| Formula | Space group | System | Theory | out-of-plane strain ε_⊥ for the (110) orientation [%] |
|---|---|---|---|---|
| SrHg2Ga2 | P4/nmm | -2% biaxial strain in the (110) plane | r²SCAN | 2.076 |